Simulation summary

| Crystal | Symmetry | Theory | net magnetization [μB/atom] |
|---|---|---|---|
| cubic Co2ScTi | Fm-3m, #225 | r2SCAN | 0.27 |
| Fe14CoAl | Cmmm | r2SCAN | 2.39 |